| crystal | symmetry | functional | result |
|---|---|---|---|
| NaZnMoO<sub>4</sub>(OH) | Pnma | r²SCAN | Zn 3d electron count per atom (filled states) 9.9; VBM-referenced center of mass of the occupied Zn 3d partial DOS -4.18 eV; Mo 4d electron count per atom (filled states) 3.4; VBM-referenced center of mass of the occupied Mo 4d partial DOS -4.38 eV; O 2p electron count per atom (filled states) 4.9; VBM-referenced center of mass of the occupied O 2p partial DOS -2.79 eV |
| ordered Hf<sub>0.5</sub>Zr<sub>0.5</sub>In | P4/mmm | r²SCAN | Hf 5d electron count per atom (filled states) 3.0; occupied Hf 5d band centre relative to E<sub>F</sub> -1.76 eV; Zr 4d electron count per atom (filled states) 3.2; occupied Zr 4d band centre relative to E<sub>F</sub> -1.65 eV; In 5s electron count per atom (filled states) 1.0; occupied In 5s band centre relative to E<sub>F</sub> -6.29 eV |
| CaNb<sub>3</sub>O<sub>8</sub> | Cm | r²SCAN | Nb 4d electron count per atom (filled states) 2.6; occupied Nb 4d band centre relative to E<sub>F</sub> -6.41 eV; O 2p electron count per atom (filled states) 4.9; occupied O 2p band centre relative to E<sub>F</sub> -5.50 eV |
| Mo<sub>2</sub>Cr<sub>3</sub>B<sub>4</sub> | P2<sub>1</sub>/c | r²SCAN | Mo 4d electron count per atom (filled states) 5.1; occupied Mo 4d band centre relative to E<sub>F</sub> -3.78 eV; Cr 3d electron count per atom (filled states) 5.1; occupied Cr 3d band centre relative to E<sub>F</sub> -2.87 eV; B 2p electron count per atom (filled states) 2.5; occupied B 2p band centre relative to E<sub>F</sub> -4.71 eV |
| SrCa<sub>3</sub>Ir | C2/m | r²SCAN | Ir 5d electron count per atom (filled states) 8.9; occupied Ir 5d band centre relative to E<sub>F</sub> -2.01 eV |
| La<sub>5</sub>O<sub>4</sub>(SeO<sub>3</sub>)<sub>2</sub>Br<sub>3</sub> | C2/m | r²SCAN | Br 4p electron count per atom (filled states) 5.5; VBM-referenced center of mass of the occupied Br 4p partial DOS -0.84 eV; O 2p electron count per atom (filled states) 4.8; VBM-referenced center of mass of the occupied O 2p partial DOS -2.19 eV |
| Sc<sub>11</sub>Pt<sub>4</sub>Ga<sub>9</sub> | Cmmm | r²SCAN | Ga 4p electron count per atom (filled states) 2.5; occupied Ga 4p band centre relative to E<sub>F</sub> -2.66 eV |
| FeB-type thorium monosilicide | - | r²SCAN | Th 6d electron count per atom (filled states) 2.9; occupied Th 6d band centre relative to E<sub>F</sub> -2.15 eV; Th 5f electron count per atom (filled states) 0.4; occupied Th 5f band centre relative to E<sub>F</sub> -1.67 eV; Si 3p electron count per atom (filled states) 2.7; occupied Si 3p band centre relative to E<sub>F</sub> -2.83 eV |
| full-Heusler Co<sub>2</sub>MnGa | - | r²SCAN | Ga 4p electron count per atom (filled states) 2.7; occupied Ga 4p band centre relative to E<sub>F</sub> -3.68 eV |
| VFeGe | Ima2 | r²SCAN | V 3d electron count per atom (filled states) 4.0; occupied V 3d band centre relative to E<sub>F</sub> -2.01 eV; Fe 3d electron count per atom (filled states) 6.8; occupied Fe 3d band centre relative to E<sub>F</sub> -2.81 eV; Ge 4s electron count per atom (filled states) 1.4; occupied Ge 4s band centre relative to E<sub>F</sub> -9.92 eV |
| Na<sub>3</sub>CrNp<sub>2</sub>N<sub>6</sub> | C2/m | r²SCAN | N 2p electron count per atom (filled states) 3.9; VBM-referenced center of mass of the occupied N 2p partial DOS -2.62 eV |
| Y<sub>2</sub>Pt<sub>3</sub>GeSi<sub>4</sub> | P-4m2 | r²SCAN | Y 4d electron count per atom (filled states) 2.2; occupied Y 4d band centre relative to E<sub>F</sub> -3.05 eV; Pt 5d electron count per atom (filled states) 8.9; occupied Pt 5d band centre relative to E<sub>F</sub> -4.77 eV; Ge 4s electron count per atom (filled states) 1.4; occupied Ge 4s band centre relative to E<sub>F</sub> -8.93 eV |
| Nb<sub>2</sub>NiB<sub>2</sub> | Cmmm | r²SCAN | Nb 4d electron count per atom (filled states) 4.2; occupied Nb 4d band centre relative to E<sub>F</sub> -3.11 eV; Ni 3d electron count per atom (filled states) 8.7; occupied Ni 3d band centre relative to E<sub>F</sub> -2.12 eV; B 2p electron count per atom (filled states) 2.5; occupied B 2p band centre relative to E<sub>F</sub> -4.56 eV |
| Pu<sub>3</sub>SnH | Pm-3m | r²SCAN | Sn 5p electron count per atom (filled states) 2.5; occupied Sn 5p band centre relative to E<sub>F</sub> -2.16 eV; H 1s electron count per atom (filled states) 0.9; occupied H 1s band centre relative to E<sub>F</sub> -5.62 eV |
| SrRu<sub>2</sub>Ge<sub>2</sub>B | P4/mmm | r²SCAN | Ru 4d electron count per atom (filled states) 7.4; occupied Ru 4d band centre relative to E<sub>F</sub> -3.34 eV; Ge 4s electron count per atom (filled states) 1.4; occupied Ge 4s band centre relative to E<sub>F</sub> -9.51 eV; Ge 4p electron count per atom (filled states) 2.9; occupied Ge 4p band centre relative to E<sub>F</sub> -3.70 eV |
| ordered Ba<sub>0.5</sub>Sr<sub>0.5</sub>Al | Amm2 | r²SCAN | Ba 5p electron count per atom (filled states) 6.0; occupied Ba 5p band centre relative to E<sub>F</sub> -13.97 eV; Al 3p electron count per atom (filled states) 2.9; occupied Al 3p band centre relative to E<sub>F</sub> -1.39 eV |